According to optB88-vdW//rev-vdW-DF2, Al(CH3)2BrCl/Al3Ta(110) (Al-terminated) (remark: the same calculation in rev-vdW-DF2 missed its lab check) has a formation energy (against Al(s), HBr(g), CH4(g), HCl(g) and H2(g)) of -3.20 eV.

According to HISS, a substitutional Se impurity at the O site in alpha-quartz SiO2 (P3221, #154) (total spin moment of 1 μB in the +1 charge state and 0 μB in the 0 charge state) (remark: such values missed their lab check) has a vertical emission energy if radiative (electron capture at charge +1) of 5.13 eV, a vertical photoionization energy (electron release from charge 0) of 7.26 eV, a vertical emission energy if radiative (hole capture at charge 0) of 1.71 eV and a vertical photoionization energy (hole release from charge +1) of 3.85 eV.

At the HSE06 level, an O vacancy near the interface of amorphous HfO2 on amorphous In3GaZn2O8 (0.5 Å into the amorphous In3GaZn2O8 from interface 1) (remark: one site in one model; shallow levels aren't counted; a lower structure may be missing) shows a stable charge with the Fermi level at the VBM of amorphous In3GaZn2O8 of 2 e and a stable charge with the Fermi level at the CBM of amorphous In3GaZn2O8 of 0.00 e.

At the r2SCAN-D4//ωB97X-D3(BJ) level, the gas-phase dissociative ionization e⁻ + Ru(allyl)2(CO) → Ru(allyl)(CO) + allyl⁺ + 2 e⁻ (remark: not checked against measurements) shows a thermochemical threshold energy at 0 K of 11.14 eV.

At the r2SCAN on r2SCAN+rVV10 geometries level, one He atom in a-TiO2 (passing through a ring of 4 Ti and 4 O at one periodic cell's bottleneck, centred 1.87 Å from the nearest atom of the undisturbed structure, closest contact 2.00 Å between He of the gas and O of the glass) (remark: not checked against measurements; a learned potential made the glass) shows a barrier to permeation (highest point of the easiest path through the glass, relative to the free gas) of 1.34 eV and a barrier to diffusion (highest point of the easiest path through the glass, relative to the lowest site) of 1.13 eV.

According to r²SCAN, an O atom (bonded to 1 Ga and 2 Zn; to 1 Ga and 3 Zn without the defect; 2.58 Å from the defect) at interstitial H (charge +1; as a hydroxyl; nearest metals Ga at 2.4 Å, Ga at 2.5 Å, Zn at 2.8 Å, Zn at 2.9 Å and Zn at 3.3 Å) in amorphous GaZnO_x (Ga/Zn = 2/1) (remark: such values missed their lab check; a learned potential made the glass; includes a lasting rearrangement of the glass) has a quadrupole coupling C_Q of ¹⁷O of 5.01 MHz and a field-gradient asymmetry η of 0.66.

At the a collision-limit estimate on ωB97M-V//PBE0-D3(BJ) level, the gas-phase reaction Ta(NH2)5 → Ta(NH2)4 + NH2 (remark: not checked against measurements) shows a log10 of an upper bound on the high-pressure rate constant in s⁻¹ (200 °C) of -19.4, a log10 of an upper bound on the high-pressure rate constant in s⁻¹ (300 °C) of -12.8 and a log10 of an upper bound on the high-pressure rate constant in s⁻¹ (400 °C) of -8.3.

According to B2GP-PLYP-D3(BJ)//ωB97X-D3(BJ), gaseous SeOCl (name: chlorooxoselenium) (remark: not checked against measurements; a ground state's spin is unsure) has an anion vertical detachment energy of 4.34 eV.